Ti substituting for Al at the Σ3 (112)[11̄0] symmetric tilt grain boundary in L1_2 Al₃Sc, 1.64 nm² per solute atom by DFT (r2SCAN) (remark: not checked against measurements) => solute segregation energy to the energetically preferred site from a substitutional site in bulk Al₃Sc (negative if bound) -1.25 eV